{"compound": "the gas-phase protolysis W(CH3O)2Cl3 + CH3OH → W(CH3O)3Cl2 + HCl", "method": "ωB97X-D3(BJ)", "R_W–Cl (reacting bond in reactant 1) [angstrom]": 2.26, "W–Cl Mayer bond order in the first reactant (reacting bond)": 1.16, "atomic charge of W in the first reactant from Hirshfeld population analysis [e]": 0.64, "d(H–O) of the reacting bond in the second reactant [angstrom]": 0.96, "H–O Mayer bond order in the second reactant (reacting bond)": 0.98}
{"compound": "WCl2F4 + HCl → WCl3F3 + HF (gas-phase protonolysis)", "method": "ωB97X-D3(BJ)", "length of the newly formed W–Cl bond in the first product [angstrom]": 2.26, "Mayer bond order of the new W-Cl bond in the first product": 1.23, "partial atomic charge (Hirshfeld) on W in product 1 [e]": 0.76, "r(H–F) for the bond formed in the second product [angstrom]": 0.93, "Mayer bond index for the H-F bond formed in the second product": 0.97}
{"compound": "saddle point for the gas-phase WO(CH3O)3Cl + CH3OH → WO(CH3O)4 + HCl protonolysis reaction", "system": "singlet path", "method": "ωB97X-D3(BJ)", "W-Cl distance (breaking bond) [angstrom]": 3.16, "Mayer bond index of the breaking W···Cl bond": 0.25, "H-O distance (breaking bond) [angstrom]": 1.44, "Mayer bond index of the breaking H···O bond": 0.20, "interatomic distance R(W-O) of the incipient bond [angstrom]": 2.00, "Mayer bond order of the forming W-O bond": 0.73}